First-principles data

HSE06 hybrid DFT gives La2MnPd3P4 [P-4m2] (remark: not the ground state; doubtful) an E_form of -1.12 eV/atom.
WC gives Ta3GaC2 [P63/mmc] (remark: doubtful: it includes the strain energy of another functional's geometry) an E_form of -0.63 eV/atom.
DFT-LDA gives ZrRuCo4 [F-43m] (+2% isotropic strain within the (001) plane) a density of electronic states g(E) within roughly 0.2 eV on either side of the Fermi level of 1.237 states/eV per atom, a spin polarization near the Fermi level of -49.87 % and a maximum local spin moment of 1.421 μ_B.
r2SCAN+D3(BJ) predicts that W2Re3S6Se4 [Cm] has a cell length a of 15.74 angstrom, a b lattice parameter of 3.168 angstrom, a c of 11.37 angstrom, a ρ of 8.417 g/cm^3, an average nearest-neighbor distance ⟨dNN⟩ of 2.414 angstrom and an interaxial angle β in the conventional cell of 92.74 deg.
DFT (PBEsol) gives Ti5AgIn4 [P4/mmm] an E_form of -0.17 eV/atom.
DFT (PBEsol) gives W2Au10Zn3Pd [Amm2] (-1% isotropic strain within the (001) plane) a V/N of 16.0 A^3/atom.
vdW-DF-cx gives MgZnCu2N [P4/mmm] (remark: doubtful: it includes the strain energy of another functional's geometry) an E_form of 0.24 eV/atom.
HSE06 hybrid DFT predicts that Mn4Bi3 [C2/m] has a theoretical VBM–CBM gap of 0.00 eV.
DFT (PBEsol) gives ordered Cd0.2Hg0.4Zn0.4S [R3m] (under 4 GPa) a theoretical VBM–CBM gap of 0.34 eV.
HSE06 hybrid DFT predicts that Pb3SnSe3Te [Amm2] has a theoretical VBM–CBM gap of 0.19 eV.
MACE-MPA-0 (machine-learned potential) predicts that Ti3VNi4 [P4/mmm] has a c11 of 149.1 GPa, a c12 of 170.8 GPa, a c13 of 131.5 GPa, a c33 of 157.4 GPa and a c44 of 51.48 GPa.
HSE06 hybrid DFT gives TaWCo4 [P-3m1] a density of electronic states g(E) within roughly 0.4 eV on either side of the Fermi level of 0.764 states/eV per atom.